Computed values

With r2SCAN on r2SCAN+rVV10 geometries, we obtain for a surface O atom (bonded to Si, and to Al of the adsorbate; 0.3 Å below the adsorbate-free surface's top heavy atom) beside the adsorbed product of the step O-H* + AlCl3 → O-AlCl2* + HCl on amorphous SiO2 with 4.1 OH per nm² (coverage 0.69 per nm²) (remark: one small patch, and a learned potential made the glass; the surface is metastable, as it has a lower form; the product may have lower forms) a Q_Bader of O (ground state) of -1.61 e and an atoms-in-molecules (AIM) charge on O with the core vacancy present and its charge counted of -0.88 e.